Computed values

Within rev-vdW-DF2, monoclinic La4AsPBr4 in C2/m is found to have a near-Fermi-level density of states (DOS, window half-width ≈ 0.2 eV) of 0.312 states/eV per atom.

orthorhombic ordered In0.6Al0.4N in Imm2 was studied in PET-MAD-S 1.6+D3(BJ) (machine-learned potential), where its ΔHf equals -0.72 eV atom⁻¹.

hexagonal BaCuAs in P-6m2 (at the lattice parameters of BaCuP) was studied in DFT-LDA (remark: without LO-TO splitting), where its highest-frequency Γ mode without LO–TO splitting equals 243 cm⁻¹.

orthorhombic ordered BaSe0.25Te0.75 in Pmmm (ε_biax = -2.4% in the (001) plane) was studied in DFT (PBEsol), where its calculated band gap equals 1.35 eV.

Within r2SCAN meta-GGA, CaYIr2 in P4/mmm is found to have a frequency of the lowest Γ-point optical mode (negative values denote imaginary frequencies) of 99.43 cm⁻¹.

NbMo4Pt2Ru in P-4m2 was studied in r2SCAN meta-GGA, where its calculated band gap equals 0.00 eV.

Within evGW0@r²SCAN, orthorhombic ScSn2NbO6 in Amm2 is found to have a calculated direct band gap of 4.069 eV.

Within r2SCAN meta-GGA, triclinic AgZn3InS5 in P1 (pressurized to 1 GPa) is found to have a cell length a of 6.406 angstrom, a lattice parameter b of 6.755 angstrom, a lattice parameter c of 10.34 angstrom, a calculated density of 4.546 g cm⁻³, a mean distance to the closest neighbouring atom of 2.349 angstrom and a shortest In–neighbor distance in the first coordination shell of 2.448 angstrom.